| Compound | Space group | Case | Theory | Remark | Substitutional energy [eV] |
|---|---|---|---|---|---|
| Sc4Ir2PdZn | R-3m | Ga substituting for Zn, 1 in 4 | BEEF-vdW | doubtful: it includes the strain energy of another functional's geometry | -0.2 |